First-principles data

formula, system, theory, remark, result
hydroxylated anatase TiO2(001) surface (4.7 terminal OH/nm²), "surface Ti atom (bonded to 6 O; 1.5 Å below the adsorbate-free surface's top heavy atom; Ti-O 1.81 to 2.16 Å) beside intact adsorbed ZrCl4, coverage 0.78 per nm²", r²SCAN ΔSCF on r²SCAN+rVV10 geometries, "its lab check passed, but had no case like this; the real surface's full reconstruction is left out; less sure, as electrons probably drifted into a level that the hole pulls down; less sure for a transition metal in a compound", Ti 2p3/2 core-level shift with respect to the substrate line -0.28 eV; screening component of the substrate-referenced titanium 2p3/2 binding-energy shift 0.24 eV
pristine TiN (100) facet, "surface Ti atom (bonded to 5 N, and to Si of the adsorbate; level with the adsorbate-free surface's top heavy atom) beside the adsorbed product of the step Si2H6 → SiH3* + SiH3*, coverage 0.86 per nm²", RPBE ΔSCF on r²SCAN+rVV10 geometries, "its lab check passed, but had no case like this; the product may have lower forms", Ti 2p3/2 core-level shift with respect to the substrate line -0.09 eV